{"compound": "CaYZn4", "space_group": "#71", "system": "neutral vacancy on the Y sublattice (V_Y), 24-atom supercell, elemental reference states", "method": "vdW-DF-cx", "remark": "doubtful: it includes the strain energy of another functional's geometry", "defect formation energy [eV]": 4.03}
{"compound": "Ga4Al2N3P3", "space_group": "#146", "method": "MS1", "remark": "doubtful: it includes the strain energy of another functional's geometry", "E_f [eV atom⁻¹]": -0.41}
{"compound": "In2Ga2SSe3", "space_group": "#6", "system": "2D form, number of layers: 1", "method": "HSE06+D3", "theoretical E_g [eV]": 2.50}
{"compound": "LaAuCuPt", "space_group": "#36", "method": "r²SCAN", "average nearest-neighbor distance around Pt (CN = 5) [Å]": 2.768}
{"compound": "Li2PdBr6", "space_group": "P-31m", "method": "rVV10", "theoretical largest E_g near the Fermi energy [eV]": 0.902, "theoretical E_LUMO − E_HOMO [eV]": 0.902}
{"compound": "Sc2HfPd3Ge3", "space_group": "#38", "system": "(110) surface, film thickness 5.5 Å", "method": "PBEsol", "surface energy σ [J/m^2]": 1.97}
{"compound": "ScPd2Ni", "space_group": "P4/mmm", "method": "MACE-MPA-0 (machine-learned potential)", "bulk modulus B_0 [GPa]": 139}
{"compound": "As", "space_group": "P-3m1", "system": "neutral As interstitial, 36-atom cell, from the pure elements", "method": "OFR2", "remark": "doubtful: it includes the strain energy of another functional's geometry", "defect formation energy [eV]": 1.75}